First-principles data

Calculations on Pd3Sn(100) [Pm-3m]/PdP2O6(210) [Pmna] with r2SCAN+rVV10 yield a shortest distance across of 2.31 Å and an interface dipole of -2.37 eV.
Calculations on the Na(110)–ZrO2(210) (polar orthorhombic hafnia structure) interface with r2SCAN+rVV10 with HSE06 band edges yield an electron barrier of 0.780 eV.